Simulation summary

At the DFT-r2SCAN level, hexagonal TaMgN2 in P63/mmc, no. 194 shows a formation energy of -1.30 eV per atom.